amorphous In-Ga-Zn-O (In:Ga:Zn = 2:1:1), O atom (bonded to 2 In and 1 Zn; to 2 In and 2 Zn without the defect; 1.66 Å from the defect) at interstitial H (charge +1; as a hydroxyl; nearest metals Zn at 2.3 Å, Ga at 2.4 Å, Zn at 2.9 Å, Zn at 3.0 Å and In at 3.0 Å) by DFT-r2SCAN (remark: such values missed their lab check; a learned potential made the glass; the structure isn't a minimum in HSE06) => quadrupole coupling C_Q of ¹⁷O -3.05 MHz, field-gradient asymmetry η 0.69
isolated slab with 2 metal-atom layers built from bulk ferroelectric Pca21 ZrO2 in the (001) orientation, c-axis polarization, per 27 Å² cell: 1 extra OH⁻ on the positive side, 1 extra H⁺ on the negative side by one-shot HSE06 on r2SCAN+rVV10 orbitals and geometries (remark: not checked against measurements; it may have no barrier to the lower form; only metastable) => surface energy (mean of both faces, relative to the crystal and free H2O at 0 K) 1.0 J/m2, energy relative to the bulk monoclinic (P21/c) phase and free H2O at 0 K 935.1 meV per cation
subsurface F interstitial in Rh(111), F coverage 10.6 atoms/nm² (6 per cell), most weakly bound atom at its most stable site 2.15–4.3 Å below the surface, the rest staying adsorbed by RPBE on rescaled rev-vdW-DF2 geometries (remark: the same calculation in rev-vdW-DF2 missed its lab check on pure metals; metastable, as a structure with a displaced host atom lies lower) => energy relative to F on the surface 4.43 eV
Ir(111) with 3.9 F per nm² on its terrace, etch step *IrF4 + *F → IrF5(g) (the Ir is an adatom, and takes F from the terrace), 1.02 nm² cell by transition-state theory on rev-vdW-DF2//r2SCAN+rVV10 (remark: not checked against measurements; the products lie above the transition state) => log10 of the rate constant of crossing the barrier in s⁻¹ (25 °C) 1.2, log10 of the rate constant of crossing the barrier in s⁻¹ (250 °C) 6.3, log10 of the rate constant of crossing the barrier in s⁻¹ (600 °C) 9.0
YGaI [P-3m1, trigonal], cell and coordinates from the r²SCAN meta-GGA by LAK + Boltzmann transport with a constant mean free path (remark: the same calculation in r2SCAN missed its lab check; without dispersion, so weakly bound layers or chains may lie too far apart; so anisotropic that a polycrystal's value can lie far from the mean) => apparent carrier density from the size of the mean Hall coefficient at 295 K 0.491 ×10²² cm⁻³, Hall mobility at 295 K per nm of mean free path 1.19 cm²/(V s)
silicon [Fd-3m, cubic], substitutional Ni on the Si site at the 90° Shockley partial dislocation, Burgers vector 1/6⟨112⟩, line along ⟨110⟩, glide plane (111), core structure: glide set, with the double-period reconstruction, one defect per 15.4 Å of line by DFT-r2SCAN => distance from Ni to its nearest atom (in the bulk, charge -1) 2.25 Å, Löwdin charge of Ni (in the bulk, charge -1) 0.61 e, Hirshfeld moment of Ni (in the bulk, charge -1) 1.00 μB
Ge dangling bond with two Ge and one Si back-bond near the SiO2/Si0.25Ge0.75(001) interface, the Si0.25Ge0.75 relaxed, 0.5 Å into the Si0.25Ge0.75 from interface 2, total charge +1, reaction: Ge-H + H in a bond of the channel → bare Ge + H2 by HISS (remark: one path at one site in one model; the same calculation in HSE06 missed its lab check) => forward barrier 1.67 eV, reverse barrier 0.87 eV, reaction energy (final less initial state) 0.79 eV
elementary step CHCC* → CH* + C2* over the Si termination of CoSi2(111) in the presence of preadsorbed oxygen (8.1 atoms/nm²), periodic surface cell of 1.12 square nanometres by harmonic transition-state theory on rev-vdW-DF2 (remark: this method missed its lab check on clean surfaces' barriers; the surface itself rearranges; the layer rearranges into a lower form than its reference; an adsorbed state may be short-lived; the layer has a lower arrangement that the search missed; the barrier may be too high, as the path starts above the reactants' lowest state; counts from the reactant's rearranged layer; the top may be too high, as its layer is in a higher form than the reactant's; the search may have missed a lower arrangement of the layer; may include a further rebuilding of the surface) => log10 of the forward rate constant in s⁻¹ (200 °C) -7.7, log10 of the forward rate constant in s⁻¹ (300 °C) -4.1, log10 of the forward rate constant in s⁻¹ (400 °C) -1.6, log10 of the backward rate constant in s⁻¹ (300 °C, per site at unit coverages) 7.7
amorphous In-Ga-Zn-O (In:Ga:Zn = 3:1:1), In atom (bonded to 5 O; 3.26 Å from the defect) at an O vacancy holding two H (charge 0; as two H on metals; the missing O was bonded to 3 In and 1 Ga; nearest metals Ga at 1.8 Å, In at 2.3 Å, In at 2.7 Å, In at 2.7 Å and In at 3.4 Å) by LAK on r2SCAN geometries (remark: such values missed their lab check, which had only other elements; a learned potential made the glass) => quadrupole coupling C_Q of ¹¹⁵In 152 MHz
the reaction Al(N(CH3)2)(CH3)2* → Al(N(CH3)2)(CH3)* + CH3* on Mo(110) by rev-vdW-DF2 (remark: this method missed its lab check; no saddle, as the path falls straight to the products; the top lies below the separated reactants or products) => energy of the proposed path's top above the adsorbed reactant -0.09 eV, energy of the proposed path's top relative to the gas-phase reactant -2.53 eV
6-layer stack of BN in Ab Bc Ca Ab Bc Ca stacking, stacking order: bottom → top, anions: uppercase by HSE06 on r2SCAN+rVV10 geometries (remark: not checked against measurements) => valence band maximum relative to the vacuum above (at K) -6.043 eV, share of the valence band maximum on layer 1 from the bottom 100 %, share of the valence band maximum on layer 2 from the bottom 0.00 %, share of the valence band maximum on layer 3 from the bottom 0.00 %, share of the valence band maximum on layer 4 from the bottom 0.00 %, share of the valence band maximum on layer 5 from the bottom 0.00 %
4H-SiC [P63mc], Ti on Si's site next to a vacancy of C, on the hexagonal site of C and the quasi-cubic site of Si, net spin 0 μB at charge 0 and 1 μB at charge -1 by DFT-HSE06 (remark: the spin is unsure; a lower electronic state was found; such barriers missed their lab check, and real ones can be far lower) => Marcus capture barrier (electron capture at charge 0) 0.31 eV, Marcus capture barrier (hole capture at charge -1) 1.11 eV
bare (100)-oriented copper surface, ordered monolayer of the carboxylic acid C9H18O2 (R-COOH → RCOO* + ½ H2, R = octyl), packing density 3.94 molecules/nm², 1 per supercell by rev-vdW-DF2 (remark: this kind of calculation missed its lab check; such changes were mostly too negative) => change in work function on coating -0.88 eV
the Ru vacancy on Si-terminated CsCl-type RuSi(111), ideal cut, lowest-energy termination by DFT-r2SCAN (remark: this method missed its lab check on pure metals' adatoms; this ideal face wouldn't be stable in equilibrium) => migration barrier 2.59 eV, activation energy of diffusion, formation plus migration (stoichiometric crystal at 300 °C) 3.08 eV
the gas-phase dissociation Ta(NEt2)3 → Ta(NEt2)2 + NEt2 by B2GP-PLYP-D3(BJ)//ωB97X-D3(BJ) (remark: not checked against measurements) => bond dissociation energy at 0 K 3.78 eV
amorphous ternary oxide containing indium and zinc in a mole ratio of 1 to 5, O atom (bonded to 1 In and 3 Zn at 1.92 to 2.25 Å) (the lower in coupling of 2 such), melt-quench model no. 1, without defects by DFT-r2SCAN (remark: such values missed their lab check; a learned potential made the glass) => quadrupole coupling C_Q of ¹⁷O -2.63 MHz, field-gradient asymmetry η 0.88
the gas-phase dissociative electron attachment e⁻ + SiF2(OEt) → SiF2 + OEt⁻ by B2GP-PLYP-D3(BJ)//ωB97X-D3(BJ) (remark: not checked against measurements) => thermochemical threshold energy at 0 K 1.32 eV
the gas-phase dissociation SiH3O → SiH3 + O, parent molecule: siloxy radical by ωB97M-V//ωB97X-D3(BJ) (remark: not checked against measurements) => bond dissociation energy at 0 K 4.66 eV
amorphous In-Ga-Zn-O (In:Ga:Zn = 5:1:6), interstitial H (charge 0; as H on metal; nearest metals Ga at 1.8 Å, Zn at 2.6 Å, Zn at 2.7 Å, Ga at 2.7 Å and In at 3.1 Å) by DFT-r2SCAN (remark: not checked against measurements; a learned potential made the glass; this form is never the stable one in HSE06) => standard deviation of the whole ESR pattern from In, Ga and H hyperfine splittings 17.9 mT, standard deviation of the whole ESR pattern from In, Ga and H hyperfine splittings (without the nucleus that adds most) 7.9 mT, participation ratio of the spin (as a share of a cell of about 160 atoms) 0.023
gaseous PhCHO, name: benzaldehyde by r2SCAN-D4//ωB97X-D3(BJ) (remark: this method's mean absolute error is over its lab check's limit) => vertical ionization energy 9.22 eV, adiabatic electron affinity 0.61 eV
the reaction CH3Cl* → CH3* + Cl* on Si-terminated NbSi2(10-12) by harmonic transition-state theory on RPBE//rev-vdW-DF2 (remark: the reactant is unbound in this method, so this means little) => log10 of the forward rate constant in s⁻¹ (200 °C) 6.6, log10 of the forward rate constant in s⁻¹ (300 °C) 7.9, log10 of the forward rate constant in s⁻¹ (400 °C) 8.8
single Ag atom on freestanding pristine monolayer TiS2 in the 1T phase, at its adsorption site by r2SCAN+rVV10 => Bader charge of Ag 0.56 e, Hirshfeld moment of Ag 0.00 μB, net spin moment 0 μB, shortest Ag-S distance 2.53 Å, shortest Ag-Ti distance 3.05 Å
amorphous In-Ga-Zn-O (In:Ga:Zn = 1:1:2), Zn atom (bonded to 3 O at 1.89 to 1.95 Å), melt-quench model no. 4, without defects by DFT-r2SCAN (remark: such values missed their lab check; a learned potential made the glass) => quadrupole coupling C_Q of ⁶⁷Zn 50.4 MHz, field-gradient asymmetry η 0.25
amorphous In-Ga-Zn-O (In:Ga:Zn = 1:2:1), O atom (bonded to 3 Ga and 1 Zn; 2.92 Å from the defect) at an O vacancy (charge 0; the missing O was bonded to 2 Ga and 1 Zn; nearest metals Ga at 1.5 Å, Ga at 1.6 Å, Zn at 2.1 Å, Zn at 3.4 Å and Ga at 3.5 Å) by DFT-r2SCAN (remark: not checked against measurements; a learned potential made the glass; with the core hole its sign may differ) => initial-state O 1s binding-energy shift (relative to its element's mean in the defect-free film) 0.51 eV, initial-state O 1s binding-energy shift (relative to the same atom without the defect) -0.06 eV